According to DFT (r2SCAN), wurtzite AlN with Lu on 33.3% of the cation sites ((0001) film at -1% biaxial strain, one quasi-random Al32Lu16N48 cell, single domain) (remark: not checked against measurements) has a stiffness tensor element c11 of 291 GPa, a stiffness tensor element c12 of 142 GPa, a stiffness tensor element c13 of 128 GPa, a stiffness tensor element c33 of 249 GPa and a stiffness tensor element c44 of 82 GPa.

According to PBE0-D3(BJ)/SMD//B3LYP-D4, the reaction of H3PO4 with Si(OSiH3)3–OSiH3 (model compound for SiO2) that cleaves the Si–O linkage in aqueous solution (3 further explicit waters, etchant at 1 mol/L, an alternative to the lowest path found, associative path) (remark: this method missed its lab check) has an overall free-energy barrier ΔG‡ (25 °C, largest climb from the reactants or any earlier minimum) of 77.6 kJ mol⁻¹.